Relaxed structures from a DFT study of SiH3SiH2 adsorbed on Si-terminated Mo3Si(110) precovered with 14.8 F per nm²

They can include metastable forms and reference structures, such as a clean host or a free molecule. Learned potentials proposed many of the starting structures, and made any amorphous part.

A slab (F20H5Mo48Si26), relaxed in rev-vdW-DF2 with the first 32 atoms held:
99
Lattice="11.9807 0 0 -3.9936 11.2955 0 0 0 25" pbc="T T F"
Si 5.99 0 6
Si 9.984 1.412 6
Si 1.997 2.824 6
Si 5.99 4.236 6
Si -1.997 5.648 6
Si 1.997 7.06 6
Si 5.99 8.472 6
Si -1.997 9.884 6
Mo 0.499 0.706 6.865
Mo 3.494 0.706 6.865
Mo -0.499 3.53 6.865
Mo 8.486 3.53 6.865
Mo 4.493 6.354 6.865
Mo 7.488 6.354 6.865
Mo 0.499 9.178 6.865
Mo 3.494 9.178 6.865
Mo 7.987 0.706 7.729
Mo 5.99 2.118 7.729
Mo 3.994 3.53 7.729
Mo 1.997 4.942 7.729
Mo 0 6.354 7.729
Mo -1.997 7.766 7.729
Mo 7.987 9.178 7.729
Mo 5.99 10.589 7.729
Mo 1.498 2.118 8.594
Mo 10.483 2.118 8.594
Mo 6.489 4.942 8.594
Mo 9.485 4.942 8.594
Mo 2.496 7.766 8.594
Mo 5.491 7.766 8.594
Mo -1.498 10.589 8.594
Mo 1.498 10.589 8.594
Si 11.959 0.006 9.42
Si 4.002 1.417 9.423
Si 7.982 2.811 9.405
Si -0.002 4.25 9.421
Si 3.972 5.635 9.416
Si -0.008 8.462 9.424
Si 4.02 9.873 9.434
Si 8.001 7.03 9.459
Mo -2.534 9.1 10.311
Mo 6.493 0.746 10.386
Mo 9.409 0.66 10.383
Mo 5.486 3.471 10.356
Mo 2.545 3.565 10.375
Mo 1.46 6.263 10.405
Mo -1.421 6.448 10.38
Mo 6.548 9.222 10.398
Mo 2.014 0.687 11.025
Mo 1.994 9.16 11.037
Mo 9.982 3.523 11.058
Mo 5.968 6.316 11.058
Mo 0.01 10.553 11.139
Mo 0.012 2.135 11.173
Mo 7.935 4.925 11.196
Mo 3.953 7.734 11.153
Mo 7.617 2.247 11.946
Mo 4.376 2.056 12.004
Mo 0.41 4.757 11.993
Mo 3.783 4.93 11.999
Mo 4.294 10.496 12.016
Mo 7.637 10.756 11.957
Mo 8.574 7.73 12.181
Mo -0.451 7.969 12.19
Si 9.887 5.63 12.644
Si 5.912 8.434 12.717
Si -2.039 10.005 12.765
Si 10.233 1.644 13.056
Si 2.798 7.325 13.325
Si 1.161 2.312 13.431
F 4.392 3.607 13.43
Si 1.169 10.778 13.367
F 8.638 1.005 13.535
F 2.733 1.861 13.644
Si 7.232 4.633 13.603
F 1.144 7.007 13.596
F 2.819 10.672 13.68
F 1.364 3.96 13.822
F -0.964 5.167 13.827
F 5.226 9.525 13.832
F 10.877 0.24 13.86
F 5.088 1.058 13.929
F 6.956 2.997 13.943
F 6.893 7.777 13.915
F 3.246 5.829 13.964
H -0.702 8.129 14.129
F 10.225 2.631 14.335
F 5.994 5.344 14.333
F -1.847 10.648 14.258
Si -2.159 7.682 14.522
F 8.373 4.853 14.742
F 3.046 8.186 14.651
F 0.706 9.977 14.677
F 0.655 1.821 14.863
H -2.759 8.862 15.216
H -1.242 5.002 16.349
Si -1.758 6.386 16.471
H 8.912 6.429 17.181
H -0.782 7.255 17.198

A slab (F20H5Mo48Si26), relaxed in rev-vdW-DF2 with the first 32 atoms held:
99
Lattice="11.9807 0 0 -3.9936 11.2955 0 0 0 25" pbc="T T F"
Si 5.99 0 6
Si 9.984 1.412 6
Si 1.997 2.824 6
Si 5.99 4.236 6
Si -1.997 5.648 6
Si 1.997 7.06 6
Si 5.99 8.472 6
Si -1.997 9.884 6
Mo 0.499 0.706 6.865
Mo 3.494 0.706 6.865
Mo -0.499 3.53 6.865
Mo 8.486 3.53 6.865
Mo 4.493 6.354 6.865
Mo 7.488 6.354 6.865
Mo 0.499 9.178 6.865
Mo 3.494 9.178 6.865
Mo 7.987 0.706 7.729
Mo 5.99 2.118 7.729
Mo 3.994 3.53 7.729
Mo 1.997 4.942 7.729
Mo 0 6.354 7.729
Mo -1.997 7.766 7.729
Mo 7.987 9.178 7.729
Mo 5.99 10.589 7.729
Mo 1.498 2.118 8.594
Mo 10.483 2.118 8.594
Mo 6.489 4.942 8.594
Mo 9.485 4.942 8.594
Mo 2.496 7.766 8.594
Mo 5.491 7.766 8.594
Mo -1.498 10.589 8.594
Mo 1.498 10.589 8.594
Si 11.971 0 9.439
Si 4.001 1.419 9.409
Si 7.963 2.799 9.399
Si 0.011 4.246 9.418
Si 7.998 7.038 9.435
Si -0.015 8.465 9.422
Si 4.011 9.877 9.435
Si 3.984 5.674 9.457
Mo -1.454 6.441 10.345
Mo -2.538 9.12 10.281
Mo 9.426 0.646 10.384
Mo 6.511 0.749 10.384
Mo 5.44 3.48 10.39
Mo 2.549 3.588 10.385
Mo 1.462 6.303 10.382
Mo 6.544 9.238 10.382
Mo 9.98 3.493 11.039
Mo 5.992 6.359 11.036
Mo 2.002 0.704 11.093
Mo 0.002 2.097 11.148
Mo 7.918 4.873 11.138
Mo 1.984 9.154 11.054
Mo 0.031 10.56 11.154
Mo 4.016 7.822 11.281
Mo 4.268 1.99 11.962
Mo 7.676 2.193 11.957
Mo 0.371 4.804 11.969
Mo 3.706 5.015 12.025
Mo 4.244 10.547 12.002
Mo 8.553 7.704 12.055
Mo 7.619 10.588 12.061
Mo -0.52 7.881 12.17
Si 9.953 5.492 12.604
Si -1.942 9.99 12.758
Si 1.632 2.548 13.132
F 6.59 7.07 13.136
Si 10.566 1.871 13.274
Si 2.648 7.392 13.325
Si 6.926 4.522 13.42
Si 1.111 10.938 13.362
F 3.245 3.21 13.545
Si 5.457 8.456 13.532
F 8.942 1.416 13.624
F 1.008 6.933 13.561
F 2.737 11.209 13.654
F 5.325 4.775 13.768
F 6.946 9.28 13.793
F 6.904 2.899 13.926
F 1.035 4.041 13.868
F 11.127 0.469 14.001
F 4.711 1.187 13.973
F 3.102 5.901 13.994
H -0.892 8.079 14.039
F 4.759 9.977 14.001
H 8.708 7.872 14.179
Si -2.01 7.007 14.329
F -1.972 10.233 14.377
F 1.543 1.702 14.493
F 10.67 2.888 14.526
F 2.689 8.302 14.644
F 0.742 10.083 14.664
F 7.599 5.131 14.758
F 5.252 7.781 14.976
H -0.072 5.737 16.345
Si -1.477 6.209 16.484
H 9.562 5.108 16.808
H -1.585 7.349 17.434

A slab (F20H5Mo48Si26), relaxed in rev-vdW-DF2 with the first 32 atoms held:
99
Lattice="11.9807 0 0 -3.9936 11.2955 0 0 0 25" pbc="T T F"
Si 5.99 0 6
Si 9.984 1.412 6
Si 1.997 2.824 6
Si 5.99 4.236 6
Si -1.997 5.648 6
Si 1.997 7.06 6
Si 5.99 8.472 6
Si -1.997 9.884 6
Mo 0.499 0.706 6.865
Mo 3.494 0.706 6.865
Mo -0.499 3.53 6.865
Mo 8.486 3.53 6.865
Mo 4.493 6.354 6.865
Mo 7.488 6.354 6.865
Mo 0.499 9.178 6.865
Mo 3.494 9.178 6.865
Mo 7.987 0.706 7.729
Mo 5.99 2.118 7.729
Mo 3.994 3.53 7.729
Mo 1.997 4.942 7.729
Mo 0 6.354 7.729
Mo -1.997 7.766 7.729
Mo 7.987 9.178 7.729
Mo 5.99 10.589 7.729
Mo 1.498 2.118 8.594
Mo 10.483 2.118 8.594
Mo 6.489 4.942 8.594
Mo 9.485 4.942 8.594
Mo 2.496 7.766 8.594
Mo 5.491 7.766 8.594
Mo -1.498 10.589 8.594
Mo 1.498 10.589 8.594
Si 4.011 1.414 9.419
Si 7.98 2.798 9.418
Si -0.006 4.234 9.438
Si 3.98 5.621 9.394
Si 7.97 7.098 9.418
Si -0.012 8.454 9.408
Si 4.028 9.898 9.413
Si 7.974 11.279 9.419
Mo 1.438 6.286 10.342
Mo 9.419 0.648 10.419
Mo 6.523 0.763 10.403
Mo 5.444 3.453 10.387
Mo 2.508 3.574 10.388
Mo -1.459 6.402 10.392
Mo -2.536 9.117 10.406
Mo 6.553 9.269 10.431
Mo 7.994 4.944 11.021
Mo 3.964 7.739 11.035
Mo 2.003 0.724 11.083
Mo -0.029 2.094 11.101
Mo 9.973 3.542 11.136
Mo 5.976 6.289 11.132
Mo 1.995 9.189 11.075
Mo -0.015 10.581 11.101
Mo 4.403 1.951 11.987
Mo 7.555 2.337 11.985
Mo 0.418 4.808 11.997
Mo 3.568 5.132 11.953
Mo 8.437 7.53 11.983
Mo -0.386 7.939 11.983
Mo 4.303 10.381 11.999
Mo 7.659 10.848 12.027
Si 2.025 7.106 12.729
Si 5.955 8.309 12.691
Si 10.274 1.895 13.208
Si 1.708 2.249 13.199
Si 9.729 5.041 13.236
Si -1.515 10.322 13.216
Si 1.722 10.726 13.191
Si 6.033 5.033 13.321
F 6.447 3.436 13.695
F 1.409 3.855 13.731
F 9.377 6.667 13.708
F 10.53 0.275 13.779
F 5.373 1.005 13.756
F 8.655 1.822 13.797
F 3.316 2.459 13.796
F 7.249 8.142 13.797
F -1.147 8.735 13.845
F -3.127 10.149 13.757
F 3.341 10.983 13.79
F 4.422 4.846 13.941
F -0.696 5.273 13.896
F 5.077 9.141 13.859
F 1.143 1.526 14.513
F 10.853 2.614 14.524
F 8.975 4.428 14.512
F 1.315 9.898 14.507
F -0.981 11.087 14.522
F 6.598 5.739 14.643
Si 1.866 7.001 15.14
H 0.57 7.658 15.481
H 3.006 7.907 15.491
H 3.086 4.122 16.109
H 0.654 4.327 16.379
Si 1.961 5.036 16.438
H 2.162 5.595 17.81

A slab (F20H5Mo48Si26), relaxed in rev-vdW-DF2 with the first 32 atoms held:
99
Lattice="11.9807 0 0 -3.9936 11.2955 0 0 0 25" pbc="T T F"
Si 5.99 0 6
Si 9.984 1.412 6
Si 1.997 2.824 6
Si 5.99 4.236 6
Si -1.997 5.648 6
Si 1.997 7.06 6
Si 5.99 8.472 6
Si -1.997 9.884 6
Mo 0.499 0.706 6.865
Mo 3.494 0.706 6.865
Mo -0.499 3.53 6.865
Mo 8.486 3.53 6.865
Mo 4.493 6.354 6.865
Mo 7.488 6.354 6.865
Mo 0.499 9.178 6.865
Mo 3.494 9.178 6.865
Mo 7.987 0.706 7.729
Mo 5.99 2.118 7.729
Mo 3.994 3.53 7.729
Mo 1.997 4.942 7.729
Mo 0 6.354 7.729
Mo -1.997 7.766 7.729
Mo 7.987 9.178 7.729
Mo 5.99 10.589 7.729
Mo 1.498 2.118 8.594
Mo 10.483 2.118 8.594
Mo 6.489 4.942 8.594
Mo 9.485 4.942 8.594
Mo 2.496 7.766 8.594
Mo 5.491 7.766 8.594
Mo -1.498 10.589 8.594
Mo 1.498 10.589 8.594
Si 4.009 1.431 9.417
Si 7.976 2.806 9.411
Si 0.023 4.286 9.396
Si 3.986 5.651 9.436
Si 8.016 7.068 9.415
Si -0.01 8.463 9.441
Si 4.006 9.885 9.42
Si 7.96 11.271 9.405
Mo 9.402 0.627 10.407
Mo 6.512 0.801 10.406
Mo 5.441 3.501 10.399
Mo 2.533 3.609 10.357
Mo 1.479 6.324 10.441
Mo -1.452 6.433 10.41
Mo -2.536 9.133 10.39
Mo 6.528 9.248 10.404
Mo -0.005 2.118 11.013
Mo 9.98 3.539 11.007
Mo 1.991 0.741 11.051
Mo 7.956 4.929 11.141
Mo 5.997 6.405 11.05
Mo 2.003 9.236 11.061
Mo 0.002 10.614 11.124
Mo 3.985 7.759 11.171
Mo 4.305 2.026 11.985
Mo 7.6 2.333 12.01
Mo 0.383 4.705 12.036
Mo 3.594 5.033 12.029
Mo 8.326 7.627 11.977
Mo -0.348 7.918 12.006
Mo 4.287 10.403 12.017
Mo 7.706 10.758 11.986
Si 10.144 1.517 12.678
Si 9.927 5.49 12.788
Si 1.687 2.651 12.893
Si 1.641 10.971 13.146
Si 5.639 8.111 13.169
Si 2.622 7.531 13.32
Si -1.424 10.476 13.283
Si 6.742 4.73 13.354
F 7.247 0.061 13.7
F 3.237 3.088 13.654
F 5.114 4.775 13.733
F 9.31 6.947 13.736
F 0.975 7.469 13.712
F 7.255 8.454 13.679
F -3.057 10.262 13.719
F 10.838 0.44 13.812
F 5.161 1.215 13.792
F 5.209 9.646 13.833
F 9.063 2.037 13.855
F 6.823 3.106 13.89
H 0.694 4.675 13.928
F 2.854 5.955 13.926
F -1.07 8.935 13.88
F 1.108 2.152 14.335
F 5.355 7.237 14.49
F 1.263 10.157 14.478
F 2.908 0.078 14.567
F 3.044 8.335 14.639
Si -0.718 4.986 14.654
F 7.357 5.381 14.684
H -0.421 6.276 15.344
H 10.734 1.979 15.849
Si -0.929 3.343 16.324
H 0.358 3.373 17.074
H 9.951 3.876 17.179

A slab (F20H5Mo48Si26), relaxed in rev-vdW-DF2 with the first 32 atoms held:
99
Lattice="11.9807 0 0 -3.9936 11.2955 0 0 0 25" pbc="T T F"
Si 5.99 0 6
Si 9.984 1.412 6
Si 1.997 2.824 6
Si 5.99 4.236 6
Si -1.997 5.648 6
Si 1.997 7.06 6
Si 5.99 8.472 6
Si -1.997 9.884 6
Mo 0.499 0.706 6.865
Mo 3.494 0.706 6.865
Mo -0.499 3.53 6.865
Mo 8.486 3.53 6.865
Mo 4.493 6.354 6.865
Mo 7.488 6.354 6.865
Mo 0.499 9.178 6.865
Mo 3.494 9.178 6.865
Mo 7.987 0.706 7.729
Mo 5.99 2.118 7.729
Mo 3.994 3.53 7.729
Mo 1.997 4.942 7.729
Mo 0 6.354 7.729
Mo -1.997 7.766 7.729
Mo 7.987 9.178 7.729
Mo 5.99 10.589 7.729
Mo 1.498 2.118 8.594
Mo 10.483 2.118 8.594
Mo 6.489 4.942 8.594
Mo 9.485 4.942 8.594
Mo 2.496 7.766 8.594
Mo 5.491 7.766 8.594
Mo -1.498 10.589 8.594
Mo 1.498 10.589 8.594
Si 4.004 1.431 9.402
Si 7.985 2.797 9.414
Si 3.965 5.623 9.39
Si 7.981 7.093 9.429
Si -0.015 8.445 9.405
Si 4.016 9.89 9.419
Si 7.988 11.268 9.42
Si -0.012 4.25 9.45
Mo 9.421 0.641 10.408
Mo 6.522 0.757 10.395
Mo 5.436 3.447 10.376
Mo 2.496 3.574 10.386
Mo 1.434 6.306 10.364
Mo -1.468 6.405 10.415
Mo -2.527 9.108 10.428
Mo 6.544 9.255 10.419
Mo 7.96 4.919 11.031
Mo 3.972 7.746 11.04
Mo -0.003 10.606 11.012
Mo 2.004 0.747 11.103
Mo -0.06 2.086 11.067
Mo 5.969 6.27 11.102
Mo 1.986 9.197 11.119
Mo 9.969 3.525 11.159
Mo 3.57 5.121 11.941
Mo 4.422 1.943 11.99
Mo 7.549 2.326 11.978
Mo 0.44 4.811 12.007
Mo 8.417 7.495 12
Mo 4.339 10.393 12.001
Mo 7.625 10.816 12.02
Mo -0.398 7.993 12.051
Si 5.941 8.264 12.693
Si 2.082 7.109 12.758
Si -1.798 10.208 12.873
Si 10.221 1.814 13.159
Si 6.024 4.856 13.233
Si 1.785 2.046 13.286
Si 9.727 4.879 13.336
Si 1.767 10.468 13.318
F 6.279 3.205 13.65
F 10.421 0.172 13.725
F 5.207 0.708 13.727
F 1.312 3.612 13.702
F 9.206 6.447 13.713
F -3.28 9.947 13.736
F 8.617 1.773 13.8
F 7.158 7.971 13.836
F 5.096 9.162 13.841
F 3.338 10.927 13.837
F 3.358 2.369 13.869
F 4.417 4.786 13.918
F -0.702 5.161 13.922
F -0.744 7.885 13.921
F -1.033 10.54 14.26
F 10.905 2.442 14.472
F 1.24 1.284 14.583
F 9.035 4.229 14.624
F 6.676 5.482 14.553
F 1.41 9.676 14.663
Si 2.068 6.748 15.138
H 2.217 5.27 15.292
H 0.733 7.147 15.659
H 5.136 7.254 15.88
H 3.754 9.227 16.339
Si 3.814 7.741 16.363
H 3.59 7.245 17.755

A slab (F20Mo48Si24), relaxed in rev-vdW-DF2 with the first 32 atoms held:
92
Lattice="11.9807 0 0 -3.9936 11.2955 0 0 0 25" pbc="T T F"
Si 5.99 0 6
Si 9.984 1.412 6
Si 1.997 2.824 6
Si 5.99 4.236 6
Si -1.997 5.648 6
Si 1.997 7.06 6
Si 5.99 8.472 6
Si -1.997 9.884 6
Mo 0.499 0.706 6.865
Mo 3.494 0.706 6.865
Mo -0.499 3.53 6.865
Mo 8.486 3.53 6.865
Mo 4.493 6.354 6.865
Mo 7.488 6.354 6.865
Mo 0.499 9.178 6.865
Mo 3.494 9.178 6.865
Mo 7.987 0.706 7.729
Mo 5.99 2.118 7.729
Mo 3.994 3.53 7.729
Mo 1.997 4.942 7.729
Mo 0 6.354 7.729
Mo -1.997 7.766 7.729
Mo 7.987 9.178 7.729
Mo 5.99 10.589 7.729
Mo 1.498 2.118 8.594
Mo 10.483 2.118 8.594
Mo 6.489 4.942 8.594
Mo 9.485 4.942 8.594
Mo 2.496 7.766 8.594
Mo 5.491 7.766 8.594
Mo -1.498 10.589 8.594
Mo 1.498 10.589 8.594
Si 11.967 0.009 9.44
Si 4 1.419 9.424
Si 7.968 2.797 9.41
Si 0.028 4.243 9.419
Si 3.984 5.67 9.447
Si 7.99 7.048 9.438
Si 0.01 8.477 9.433
Si 3.99 9.903 9.425
Mo -1.448 6.414 10.27
Mo -2.514 9.13 10.282
Mo 9.424 0.646 10.398
Mo 6.512 0.747 10.392
Mo 5.444 3.484 10.388
Mo 2.545 3.587 10.387
Mo 1.487 6.301 10.422
Mo 6.544 9.258 10.385
Mo 5.99 6.364 11.036
Mo 1.993 0.689 11.106
Mo 0.002 2.102 11.145
Mo 9.979 3.535 11.053
Mo 7.944 4.887 11.136
Mo 1.985 9.096 11.117
Mo 4.096 7.852 11.155
Mo 0.024 10.566 11.17
Mo 4.269 2.024 11.972
Mo 7.653 2.212 11.971
Mo 0.315 4.798 11.982
Mo 3.638 5.044 12.014
Mo 8.59 7.706 11.991
Mo -0.54 7.823 12.038
Mo 4.27 10.513 12.012
Mo 7.646 10.586 12.073
Si 9.979 5.653 12.647
Si -1.922 9.883 12.828
Si 1.619 2.606 13.124
F 6.712 7.102 13.144
Si 10.549 1.918 13.286
Si 2.159 7.702 13.288
Si 6.887 4.585 13.432
Si 1.127 10.983 13.373
F 3.232 3.283 13.544
Si 5.54 8.476 13.51
F 2.763 11.252 13.645
F 8.922 1.523 13.658
F 2.724 6.157 13.729
F 5.284 4.917 13.764
F 7.033 9.281 13.812
F 11.088 0.478 13.95
F 6.798 2.954 13.895
F 1.021 4.083 13.878
F 0.603 7.432 13.929
F 4.731 1.25 13.959
F 4.845 10.018 13.989
F -1.951 10.187 14.421
F 1.547 1.721 14.459
F 10.724 2.903 14.54
F 2.734 8.472 14.569
F 0.749 10.181 14.697
F 7.604 5.141 14.751
F 5.232 7.764 14.904
